1. In3AsSe3 [Pmn21], evaluated at temperature T = 600 K: r2SCAN+rVV10 median mean free path of heat-carrying phonons 8.4 nm, median group velocity of heat-carrying phonons 1.4 km/s, median heat-carrier lifetime 7.1 ps